Simulation summary

monoclinic Zr2CoS4(010) slab in No. 8, 5.4 Å slab; MACE-MPA-0 (machine-learned potential); surface energy 0.9 J/m²
BaPt2Zn4 in P42/mnm, (100) surface, 11.8 Å film; r2SCAN+D3(BJ); surface energy 1.5 J/m²